NbVCr₄ (Pmma, orthorhombic), 2:2 superlattice by PBEsol => power reflection coefficient at 589 nm 67.19 %, real refractive index (589 nm) 4.743, extinction coefficient at 589 nm 4.985, real refractive index (193 nm) 0.933, extinction coefficient at 193 nm 2.714
Sc₂Ti₂GaGe (P4/nmm, tetragonal), 2:2 superlattice by optPBE-vdW => power reflection coefficient at 589 nm 52.74 %, real refractive index (589 nm) 3.170, extinction coefficient at 589 nm 3.073, real refractive index (193 nm) 1.505, extinction coefficient at 193 nm 2.586
SrGeO₃ (Pm3̄m, cubic) by r2SCAN => power reflection coefficient at 589 nm 13.26 %, real refractive index (589 nm) 2.128, extinction coefficient at 589 nm 0.172, real refractive index (193 nm) 2.260, extinction coefficient at 193 nm 0.199
Nb₂Pd (I4/mcm, tetragonal) by TM => power reflection coefficient at 589 nm 64.50 %, real refractive index (589 nm) 3.161, extinction coefficient at 589 nm 4.278, real refractive index (193 nm) 1.186, extinction coefficient at 193 nm 2.130